- CoNiPbS4 (Cm): GGA-PBEsol theoretical density 5.753 g cm⁻³, average nearest-neighbor distance 2.239 Å, unit-cell parameter a 11.52 Å, b-axis lattice constant 3.545 Å, lattice parameter c 6.590 Å, interaxial angle β in the conventional cell 103.6 degrees
- PbHgMn4 (#187), (10-10) in-plane biaxial strain of -2.4%: GGA-PBEsol average DOS within approximately ±0.2 eV of the Fermi level 0.942 states/eV per atom, spin polarisation of the electronic states near the Fermi level 15.74 %, highest spin moment of any atom 3.314 Bohr magnetons, mean in-plane stress σ∥ (positive = tensile) -3.210 GPa